First-principles data

Task: estimate the r²SCAN result for the 4H polytype of SiC (P6₃mc) with boron substituted for 6.25% of its carbon atoms (3.0×10²¹ dopants per cm³) (periodic array of neutral dopants, site beside 4 Si (quasi-cubic), at the undoped r2SCAN lattice, a competing form, moved to the site beside 4 Si (hexagonal), site symmetry 3m) (remark: not checked against measurements).
Answer: excess energy over the preferred structure with the dopant on a site of 3m symmetry 0.04 eV, average distance from B to its nearest neighbors 1.936 angstrom, shortest B nearest-neighbor distance 1.922 angstrom, d_max(B–NN) 1.941 angstrom and B off-center displacement 0.03 angstrom

Q: What does HSE06 ΔSCF on r2SCAN geometries give for an In atom (neighbours O at 2.06, 2.07, 2.11 and 2.30 Å; H at 1.79 Å; nearest metal Ga at 3.04 Å; 1.79 Å from the defect) at an O vacancy holding two H (charge +2; as one H on metal and a hydroxyl; the missing O was bonded to 2 In and 2 Zn; nearest metals In at 2.0 Å, In at 2.2 Å, Zn at 2.2 Å, Zn at 2.3 Å and Ga at 3.4 Å) in reduced-density amorphous InGaZnO4 (ρ = 5.24 g cm⁻³) (remark: not checked against measurements; a learned potential made the glass; without the cell's charged background, about 0.2 eV higher per unit of positive charge)?
A: The ΔBE(In 3d) relative to the In mean in the defect-free film is 0.36 eV.

Task: estimate the LAK on r2SCAN geometries result for an In atom (bonded to 4 O; to 5 O without the defect; 3.84 Å from the defect) at an O vacancy (charge +2; the missing O was bonded to 3 In; nearest metals In at 1.9 Å, In at 2.2 Å, In at 2.6 Å, In at 3.5 Å and In at 3.7 Å) in amorphous In-Ga-Zn oxide (In:Ga:Zn = 10:1:1) (remark: such values missed their lab check, which had only other elements; a learned potential made the glass; the structure isn't a minimum in HSE06; includes a lasting rearrangement of the glass).
Answer: ¹¹⁵In nuclear quadrupole coupling constant (C_Q) -292 MHz

Q: What does r²SCAN give for an In atom (bonded to 6 O; 2.69 Å from the defect) at interstitial H (charge +1; as a hydroxyl; nearest metals Ga at 2.5 Å, Ga at 2.6 Å, In at 2.7 Å, In at 2.8 Å and In at 2.9 Å) in amorphous oxide of In and Ga in the atomic ratio 2:1 (remark: not checked against measurements; a learned potential made the glass; without the cell's charged background, about 0.2 eV higher per unit of positive charge; with the core hole its sign may differ)?
A: The initial-state In 1s binding energy relative to the average for indium in the defect-free film is 0.34 eV and the In 1s binding energy shift in the initial-state approximation, relative to the same atom without the defect is -0.16 eV.

Task: estimate the transition-state theory on r2SCAN+rVV10 result for the etch step (*Ge)GeF3 + HF(g) + H2O(g) → *GeH + GeF4(g) + H2O(g) (HF breaking the last Ge-Ge back bond, with H2O as the proton's relay; once the site has reacted with 2 HF) on H-terminated Ge(100)-(2×1) (one H per dimer atom) (cell area 1.28 nm²) (remark: this method missed its lab check on barriers).
Answer: log10(k/s⁻¹) for barrier crossing from the adsorbed state at 25 °C -22.7, log10(k/s⁻¹) for barrier crossing from the adsorbed state at 250 °C -8.4 and log10(k/s⁻¹) for barrier crossing from the adsorbed state at 600 °C -0.8

Task: estimate the ωB97M(2)//PBE0-D3(BJ) result for the gas-phase reaction Rh(EtCp)(CO)2 → Rh(EtCp)(CO) + CO (remark: not checked against measurements; a ground state's spin is unsure).
Answer: DH_298 (bond dissociation enthalpy) 231.2 kJ/mol

Q: What does optB88-vdW//rev-vdW-DF2 give for CH3CH2C* → CH3CHC* + H* on N/Ti-terminated TiN(100) (remark: the same calculation in rev-vdW-DF2 missed its lab check)?
A: The E_a from the adsorbed reactant is 0.94 eV.

Q: What does r2SCAN-D4//ωB97X-D3(BJ) give for the TiClBr2 + Br⁻ channel of DEA to gaseous TiClBr3 (remark: not checked against measurements)?
A: The E_th (thermochemical, 0 K) is 0.19 eV.